Sc₃As₂S (space group P-3m1) by r²SCAN → density of states within about 0.2 eV of the Fermi level 0.299 states/eV per atom
La3Zn2 (space group I4/mmm), (101) surface, 11.0 Å film by r²SCAN → density of states within about 0.2 eV of the Fermi level 1.107 states/eV per atom
NpAsTe (space group P4/nmm), (100) surface, 6.1 Å film by PBEsol → density of states within about 0.2 eV of the Fermi level 2.806 states/eV per atom, spin polarisation near the Fermi level 91.56 %, largest spin moment on one atom 3.506 μB
Co₂ZnSi (space group Fm-3m) by HSE06 (remark: doubtful: the average over energy may be far from the value at the Fermi level itself, and can even change the other way) → density of states within about 0.2 eV of the Fermi level 0.257 states/eV per atom
Pt5Al (space group C2/m) by LDA → density of states within about 0.2 eV of the Fermi level 0.821 states/eV per atom
LaGe (space group Cmcm), (100) surface, 9.1 Å film by HSE06 → density of states within about 0.2 eV of the Fermi level 0.637 states/eV per atom
ThSi₂ (space group P6/mmm), (11-20) surface, 12.3 Å film by GAM → density of states within about 0.2 eV of the Fermi level 0.672 states/eV per atom
CoPt₃Ni₃, (010)-oriented film, about 7 Å thick (on the ordered crystal's own axes), with Pd for the outermost Pt by PBEsol → density of states within about 0.2 eV of the Fermi level 1.405 states/eV per atom, spin polarisation near the Fermi level -61.01 %, largest spin moment on one atom 1.982 μB
Ni₄Si (space group I4/m), (110) surface, 11.5 Å film by mBEEF (remark: doubtful: the average over energy may be far from the value at the Fermi level itself, and can even change the other way) → density of states within about 0.2 eV of the Fermi level 1.306 states/eV per atom
MnFe₂Ni (space group P3m1), (11-20) surface, 3.7 Å film by r²SCAN → density of states within about 0.2 eV of the Fermi level 0.680 states/eV per atom, spin polarisation near the Fermi level -54.39 %, largest spin moment on one atom 4.157 μB
Sc3Cu4Si2 (space group P-62m), (10-10) surface, 5.5 Å film by HSE06 → density of states within about 0.2 eV of the Fermi level 0.485 states/eV per atom
FePt₈ (space group I4/mmm), (110) surface, 11.7 Å film by r²SCAN → density of states within about 0.2 eV of the Fermi level 0.926 states/eV per atom, spin polarisation near the Fermi level -2.00 %, largest spin moment on one atom 3.590 μB
TiTa4Mn5 (space group P4/mmm), (110) surface, 4.3 Å film by PBEsol → density of states within about 0.2 eV of the Fermi level 1.377 states/eV per atom, spin polarisation near the Fermi level -37.94 %, largest spin moment on one atom 1.732 μB
Fe2Si (space group P-62m), (10-10) surface, 22.2 Å film by HSE06 → density of states within about 0.2 eV of the Fermi level 0.275 states/eV per atom, spin polarisation near the Fermi level -30.01 %, largest spin moment on one atom 2.974 μB
PdAu (space group Pmma), (100) surface, 4.7 Å film by r2SCAN+SOC → density of states within about 0.2 eV of the Fermi level 0.886 states/eV per atom
NbCo₂Al₃ (space group P4/mmm), (110) surface, 8.0 Å film by LDA → density of states within about 0.2 eV of the Fermi level 0.826 states/eV per atom